First-principles data

As1 Au1 Te1 in Cm
functional: r2SCAN+rVV10
formation energy: -0.02 eV per atom

cobalt rhodium selenide CoRh<sub>2</sub>Se<sub>6</sub> in C2/m
functional: r²SCAN
single-crystal elastic constant C11: 230 GPa
single-crystal elastic constant C12: 61.0 GPa
single-crystal elastic constant C13: 63.0 GPa
single-crystal elastic constant C22: 172 GPa
single-crystal elastic constant C23: 51.8 GPa
single-crystal elastic constant C33: 137 GPa

gold antimonide Au<sub>3</sub>Sb in Pnma
functional: HSE
theoretical energy band gap: 0.00 eV

Cl2 F1 Rb1 Sn1 in P2<sub>1</sub>/m
functional: r2SCAN+rVV10
electron m* (∥ b): 0.36 m₀
electron effective mass at 17° from the c axis: 0.96 m₀
m<sub>n</sub>* at 17° to the bc-plane normal: 1.9 m₀

Fr<sub>2</sub>RbCmCl<sub>6</sub> in Fm-3m
functional: r2SCAN+rVV10
electron DOS effective mass: 17 m₀
conduction-band effective DOS at room temperature: 1.7e+21 per cm³
energy of the next same-spin conduction band above the lowest conduction band: 0.15 eV
separation between E<sub>c</sub>↑ and E<sub>c</sub>↓: 0.51 eV
valence-band hole effective mass: 4.6 m₀
hole DOS mass m<sub>dh</sub>: 6.4 m₀

Y<sub>4</sub>RuIr intermetallic in C2/c
functional: r²SCAN
Y-4d N(E<sub>F</sub>) per eV per Y atom: 0.66
Ru-4d N(E<sub>F</sub>) per eV per Ru atom: 0.21
Ir-5d N(E<sub>F</sub>) per eV per Ir atom: 0.18

Ru4ZnP2 in Pnma
functional: r²SCAN
bare plasma frequency ω<sub>pl</sub>: 0.87 eV
rms electron group velocity at E<sub>F</sub>: 1.75 ×10⁵ m/s
product of electrical resistivity ρ and carrier mean free path λ: 135 ×10⁻¹⁶ Ω m²
plasma frequency along the direction where it is lowest: 0.68 eV
maximum Drude plasma frequency: 1.15 eV
electrical resistivity times electron mean free path (ρ·λ) for transport along the best axis: 78.6 ×10⁻¹⁶ Ω m²

BaCaCuF7 in P21/c
functional: r²SCAN
atomic volume: 13.9 Å³ per atom